the reaction Mo(CH2CHCH2)Cp(CO)2* + H* → Mo(CH2CHCH2)(CO)2* + CpH* on Mo(110) precovered with 4.6 H per nm² (surface cell area 1.75 nm²) was studied in optB88-vdW//rev-vdW-DF2 (remark: the same calculation in rev-vdW-DF2 missed its lab check on clean surfaces' barriers; a bond is so stretched that an adsorbate may be little more than its pieces; an adsorbed state may be short-lived; the barrier may be far too high, as the path may not begin at the reactant's lowest pose; the barrier may be too low, as DFT didn't follow the whole path; DFT didn't follow the whole path), where its E_a relative to separately adsorbed reactants equals 2.87 eV.